When TiHfMoSi₆ [P2] is calculated with r2SCAN, the mean distance from the Hf site to its 10 nearest neighbours is 2.714 Å.

We ran r2SCAN on HfTiWSi₆ [P2] and found that its mean distance from the Hf site to its 10 nearest neighbours is 2.710 Å.

We ran PBEsol on ordered HfGe₀.₅Si₁.₅ [C2] and found that its mean distance from the Hf site to its 10 nearest neighbours is 2.806 Å.

When SrHfC₄ [C2/m] is calculated with PBEsol, the mean distance from the Hf site to its 10 nearest neighbours is 2.435 Å.

When HfTiSi4 [C2/m] is calculated with LDA, the mean distance from the Hf site to its 10 nearest neighbours is 2.714 Å.